When the calcium zinc nitride Ca$_2$ZnN$_2$ (space group #139) is calculated with DFT (r2SCAN), the effective mass of electrons is 1.24 mₑ.